Computed values

zircon-type LuAsO4, T/K = 600 by DFT (r2SCAN) → phonon frequency below which 50% of the heat is carried for a grain size of 100 nm 76 cm-1, phonon frequency below which 90% of the heat is carried for a grain size of 100 nm 266 cm-1
CaBi2S4 (Pnma), at 300 K by r2SCAN+rVV10 → phonon frequency below which 50% of the heat is carried for a grain size of 100 nm 42 cm-1, phonon frequency below which 90% of the heat is carried for a grain size of 100 nm 134 cm-1
Ba2Hf7O16 (No. 148), T/K = 600 by DFT (r2SCAN) → phonon frequency below which 50% of the heat is carried for a grain size of 100 nm 68 cm-1, phonon frequency below which 90% of the heat is carried for a grain size of 100 nm 235 cm-1
SnP2O7 (No. 14), T/K = 300 by DFT (r2SCAN) → phonon frequency below which 50% of the heat is carried for a grain size of 100 nm 83 cm-1, phonon frequency below which 90% of the heat is carried for a grain size of 100 nm 325 cm-1
AgHg2InTe4 (I-42m), at 300 K by r2SCAN+rVV10 → phonon frequency below which 50% of the heat is carried for a grain size of 100 nm 27 cm-1, phonon frequency below which 90% of the heat is carried for a grain size of 100 nm 78 cm-1
Ca4SbNTe (Cmcm), at 600 K by r2SCAN+rVV10 → phonon frequency below which 50% of the heat is carried for a grain size of 100 nm 59 cm-1, phonon frequency below which 90% of the heat is carried for a grain size of 100 nm 266 cm-1
Rb2Cu2TiS4 (No. 132), T/K = 300 by DFT (r2SCAN) → phonon frequency below which 50% of the heat is carried for a grain size of 100 nm 51 cm-1, phonon frequency below which 90% of the heat is carried for a grain size of 100 nm 121 cm-1
BaPtRuO6 (No. 149), T/K = 300 by DFT (r2SCAN) → phonon frequency below which 50% of the heat is carried for a grain size of 100 nm 68 cm-1, phonon frequency below which 90% of the heat is carried for a grain size of 100 nm 183 cm-1
Sr4HfO6 (No. 167), T/K = 600 by DFT (r2SCAN) → phonon frequency below which 50% of the heat is carried for a grain size of 100 nm 62 cm-1, phonon frequency below which 90% of the heat is carried for a grain size of 100 nm 253 cm-1
CuMg2(AsO4)2 (P-1), at 600 K by DFT (r2SCAN) → phonon frequency below which 50% of the heat is carried for a grain size of 100 nm 86 cm-1, phonon frequency below which 90% of the heat is carried for a grain size of 100 nm 252 cm-1
YNb3S6 (No. 193), T/K = 600 by DFT (r2SCAN) → phonon frequency below which 50% of the heat is carried for a grain size of 100 nm 89 cm-1, phonon frequency below which 90% of the heat is carried for a grain size of 100 nm 178 cm-1
Ba2YOsO6 (Fm-3m), at 300 K by DFT (r2SCAN) → phonon frequency below which 50% of the heat is carried for a grain size of 100 nm 114 cm-1, phonon frequency below which 90% of the heat is carried for a grain size of 100 nm 263 cm-1
CuCoV4O12 (No. 1), T/K = 300 by r2SCAN+U → phonon frequency below which 50% of the heat is carried for a grain size of 100 nm 68 cm-1, phonon frequency below which 90% of the heat is carried for a grain size of 100 nm 538 cm-1
SrCeN2 (No. 166), T/K = 300 by DFT (r2SCAN) → phonon frequency below which 50% of the heat is carried for a grain size of 100 nm 98 cm-1, phonon frequency below which 90% of the heat is carried for a grain size of 100 nm 235 cm-1
AuIn3O6 (No. 2), T/K = 600 by DFT (r2SCAN) → phonon frequency below which 50% of the heat is carried for a grain size of 100 nm 78 cm-1, phonon frequency below which 90% of the heat is carried for a grain size of 100 nm 278 cm-1
corundum-type In2O3 (R-3c), at 600 K by DFT (r2SCAN) → phonon frequency below which 50% of the heat is carried for a grain size of 100 nm 87 cm-1, phonon frequency below which 90% of the heat is carried for a grain size of 100 nm 203 cm-1